orthorhombic intermetallic ZnSn (Pbca, no. 61) by DFT (LDA) → computed band gap 0.0 eV
orthorhombic Si2GeO6 (C222, no. 21), 5 GPa by DFT (LDA) (remark: doubtful) → harmonic mean of the directional hole effective masses 2.555 m₀
rhombohedral HfTaCSi (R3m, no. 160) by DFT-PBE → volume per atom 15 A^3/atom
orthorhombic intermetallic NiCoPt2 (Cmmm, no. 65), (010) in-plane biaxial strain of +1% by DFT-PBEsol → net spin moment 0.8 Bohr magnetons per atom
rhombohedral Li2Cd2NP (R3m, no. 160) by DFT-PBEsol → formation energy from the elements -0.2 eV per atom
tetragonal potassium sodium chloride (K2Na3Cl5) (I4/mmm, no. 139) by PET-MAD-S 1.6 (machine-learned potential) → volume per atom 26 A^3/atom
B1 CdS by PBE0 → computed band gap 1.7 eV [experimental value: CdS (phase not stated): band gap = 2.42 eV (direct, bulk)]
orthorhombic gold iron selenide (AuFeSe2) (Amm2, no. 38) by DFT-PBEsol (remark: doubtful) → formation energy from the elements 0.2 eV per atom
cubic double perovskite Pb2ScTaO6 by DFT-PBE → computed Eg^dir 2.593 eV
Sc3P2 (P4/m) by DFT-r2SCAN → average DOS within approximately ±0.4 eV of the Fermi level 0.762 states/eV per atom
monoclinic InBN2 (Cm, no. 8) by HSE06@PBE → computed Eg^dir 1.859 eV
tetragonal SnSiS (P4/nmm, no. 129) by DFT-PBE (remark: doubtful: it relaxed to a cell whose proportions differ from the given one's by over 8%) → average DOS within approximately ±0.2 eV of the Fermi level 0.265 states/eV per atom